Simulation summary

The reaction O-Ti(C5H5)(NMe2)2* + NH3 → O-Ti(C5H5)(NH2)(NMe2)* + HNMe2 (co-reactant's ligand exchange; following O-H* + TiCp(NMe2)3 → O-Ti(C5H5)(NMe2)2* + HNMe2; the grafted Ti is bonded to one O of the surface) on α-cristobalite SiO₂(101) at a hydroxyl coverage of 4.9 nm⁻² (one OH per silanol Si) (A_cell = 1.63 nm²) was studied in transition-state theory on HSE06-D3(BJ)//r2SCAN+rVV10 with a ωB97M-V cluster correction (remark: r2SCAN+rVV10 missed its lab check on barriers; a higher saddle may lie on the way), where its log10 of the rate constant of crossing the barrier in s⁻¹ (from the adsorbed state, 300 °C) equals 2.3 and its log10 of the rate constant of crossing the barrier in s⁻¹ (from the adsorbed state, 400 °C) equals 3.6.